Calculated properties

barium disulfide [#15], neutral interstitial oxygen (O_i), cell size N_atoms = 24
functional: r²SCAN
max. displacement of host atoms: 0.342 Å

orthorhombic cobalt ditelluride(010) [#58], slab thickness = 12.6 Å
functional: PBEsol
remark: doubtful: it includes the strain energy of another functional's geometry
E_surf: 0.54 J/m²